Calculated properties

According to detailed balance with unit sticking on rev-vdW-DF2, the SiCl2F2 adsorbate on a Si/Ti-terminated (131) slab of C54-type TiSi2 (bulk axes a < b < c) (remark: this method missed its lab check on binding energies) has a log10 of the rate constant for desorption in s⁻¹ at 200 °C of 9.9, a log10 of the rate constant for desorption in s⁻¹ at 300 °C of 10.9 and a log10 of the rate constant for desorption in s⁻¹ at 400 °C of 11.6.
At the PBE0-D3(BJ)//ωB97X-D3(BJ) level, the gas-phase dissociative electron attachment e⁻ + B(OiPr)2 → B(OiPr) + OiPr⁻ (remark: not checked against measurements) shows a thermochemical reaction threshold ΔE(0 K) of 2.17 eV.
At the PBEsol on HSE06 geometries level, an Al_La center in hexagonal La2O3 (#164) (charge +1, spin 1/2, about Cs symmetry, nucleus: La with 7 O at 2.32 to 2.67 Å, 2.67 Å from the atom with the most spin) shows an integrated spin magnetization in the atom's Voronoi volume of 0.011 electrons.
At the HSE06 on r²SCAN geometries level, a Zn atom (with a share of the trapped electrons; neighbours O at 1.97, 1.97 and 2.00 Å; nearest metal In at 2.56 Å; 2.48 Å from the defect) at an O vacancy holding one H (charge -1; as H on metal; the missing O was bonded to 2 In and 2 Zn; nearest metals Zn at 1.9 Å, In at 2.1 Å, In at 2.1 Å, Zn at 2.5 Å and In at 3.2 Å) in non-crystalline In–Ga–Zn oxide with [In]:[Ga]:[Zn] = 5:1:6 (remark: such values missed their lab check; a learned potential made the glass; it may ionize in a larger cell; metals trap two of the electrons, and in HSE06 such forms are almost never as stable as charge +1; the sign means little, as η is near 1) shows a QCC C_Q for Zn-67 of -12.8 MHz and an electric field gradient asymmetry parameter of 0.76.
At the a collision-limit estimate on CCSD(T)//PBE0-D3(BJ) with Lindemann falloff level, the gas-phase reaction PF3 → PF2 + F (remark: not checked against measurements) shows a log10(k_max / s⁻¹) at 300 °C in 100 Pa N2, with k_max an upper bound on the rate constant of -35.9.
At the optB88-vdW//PBE0-D3(BJ) level, the gas-phase reaction Al(C2H5)2Cp → AlH(C2H5)Cp + C2H4 (remark: the same calculation in ωB97M-V missed its lab check on main-group barriers) shows a ΔH‡(298 K), single step of 130.1 kJ/mol.
At the r²SCAN on r²SCAN+rVV10 geometries level, a surface Ru atom (bonded to 9 Ru, and to F of the adsorbate; level with the adsorbate-free surface's top heavy atom; one of 4 alike) beside intact adsorbed WF6 on bare Ru(0001) (coverage 0.99 per nm²) shows a ground-state QTAIM charge of Ru of 0.15 e, a Bader charge on Ru in the core-hole state, including the charge of the hole of -0.14 e and a range of initial-state Ru 3d5/2 core-level shifts among like atoms (max − min) of 0.13 eV.
At the DD-PBE0 level, O vacancy in a-Ga2O3 (structure 3, 180 atoms per cell, EF = EC, μ = ½E(O2)) (remark: a learned potential made the glass; not checked against measurements) shows a sum of the lowest formation energy and the long-range migration barrier, charge +2 of 6.18 eV.
At the r²SCAN+rVV10 level, N on Se's site in free-standing monolayer WSe2 (2H) under 2% biaxial compression (remark: a lower bound, as the guest's own compounds aren't counted; not checked against measurements) shows a formation energy of the neutral defect under W-rich conditions, with μ_N referenced to N2 gas of 0.15 eV and a formation energy of the neutral defect under Se-rich conditions, with μ_N referenced to N2 gas of 0.94 eV.
At the HSE06 on r²SCAN+rVV10 geometries level, polar orthorhombic ZrO2 (space group Pca2₁) ((111) film, -1% biaxial strain, homogeneous switching via Pbcm with O crossing the cation planes) (remark: not checked against measurements) shows an activation barrier for ferroelectric switching of 157.8 meV per formula unit.
According to r²SCAN-D4//ωB97X-D3(BJ), the homogeneous gas-phase ligand metathesis HfCl4 + SiH3N(CH3)2 → Hf(N(CH3)2)Cl3 + SiH3Cl (remark: not checked against measurements) has an activation enthalpy ΔH‡ at 298 K for the singlet pathway from isolated reactants of 25.6 kJ/mol.
At the transition-state theory on HSE06-D3(BJ)//r²SCAN+rVV10 level, the reaction O-Co(C5H5)* + H2O + H2O → O-Co(OH)* + CpH + H2O (co-reactant's ligand exchange; following O-H* + CoCp2 → O-Co(C5H5)* + CpH; the grafted Co is bonded to one O and one OH of the surface) on α-cristobalite SiO2(101) with 4.9 single silanols per nm² (1.63 nm² cell) (remark: r2SCAN+rVV10 missed its lab check on barriers; a spin crossing wasn't calculated; the products lie above the transition state; the reference surface isn't in its lowest form; the reference surface relaxed to a lower form) shows a log10 k (s⁻¹) for barrier crossing from the adsorbed state, 100 °C of -14.1, a log10 k (s⁻¹) for barrier crossing from the adsorbed state, 200 °C of -8.8, a log10 k (s⁻¹) for barrier crossing from the adsorbed state, 300 °C of -5.4 and a log10 k (s⁻¹) for barrier crossing from the adsorbed state, 400 °C of -3.1.
According to transition-state theory on r²SCAN+rVV10, the reaction FC6H4NH2* → FC6H4NH2 at a full inhibitor layer of FC6H4NH2 (bound by FC6H4NH2 + OH* → C6H5NF* + H2O; 3.6 per nm²) on a-Al2O3 with an OH site density of 7.2 sites/nm² (A = 1.11 nm² per cell) (remark: this method missed its lab check on layers' densities and losses; no saddle was found; one patch of a glass that a learned potential made; the loss may only thin the layer; the slab has a lower form; with estimated vibrations) has a log10 of the net rate per site in s⁻¹ at 150 °C, ignoring competing reactions of 2.4, a log10 of the net rate per site in s⁻¹ at 250 °C, ignoring competing reactions of 5.6, a log10 of the net rate per site in s⁻¹ at 350 °C, ignoring competing reactions of 7.7 and a log10 of the net rate per site in s⁻¹ at 450 °C, ignoring competing reactions of 9.2.
At the PBE0-D3(BJ)//ωB97X-D3(BJ) level, the gas-phase reaction Ru(cyclo[CHCHCHCHN])(EtCp) + SiH(NH2)3 → RuH(EtCp) + Si(NH2)3(cyclo[NCHCHCHCH]) (second reactant: a molecular model of a hydride on nitride; surface modeled: silicon nitride) (remark: not checked against measurements; the saddle lies below the separated products; another of the model's groups binds in the highest saddle, which may lie too low) shows an activation enthalpy ΔH‡ at 298 K for the singlet pathway from isolated reactants of 47.8 kJ/mol.
According to r²SCAN, the 99 O atoms in non-crystalline In–Ga–Zn oxide with [In]:[Ga]:[Zn] = 1:2:1 (quenched structure 4, no defects) (remark: not checked against measurements; a learned potential made the glass) has a mean initial-state ΔEB(O 1s) for the 18 sites with 2 Ga + 1 Zn coordination (zero at the mean of all O sites) of -0.01 eV, an initial-state O 1s core-electron binding energy (CEBE) relative to the mean of all O atoms, averaged across the 8 with bonds to 3 Ga of 0.41 eV, a mean initial-state ΔEB(O 1s) for the 4 sites with 1 Ga + 2 Zn coordination (zero at the mean of all O sites) of -0.37 eV, a mean initial-state ΔEB(O 1s) for the 6 sites with 2 In + 1 Ga coordination (zero at the mean of all O sites) of -0.18 eV, a mean initial-state O 1s BE of the 8 atoms with a first shell of 2 In, 1 Ga and 1 Zn minus that of all O atoms of 0.11 eV and a mean initial-state ΔEB(O 1s) for the 3 sites with 2 In + 1 Zn coordination (zero at the mean of all O sites) of -0.34 eV.
According to harmonic transition-state theory on RPBE//rev-vdW-DF2, the bond-breaking step MoBr4* → MoBr3* + Br* on bromine-precovered molybdenum (110), 5.3 Br nm⁻² (in-plane cell area 1.12 nm²) (remark: it may split as it lands; the barrier may be too high, as the path starts above the reactants' lowest state; no saddle, and the path may rise further) has a log10 of the forward rate coefficient in s⁻¹ at 200 °C of 8.7, a log10 of the forward rate coefficient in s⁻¹ at 300 °C of 9.4 and a log10 of the forward rate coefficient in s⁻¹ at 400 °C of 9.9.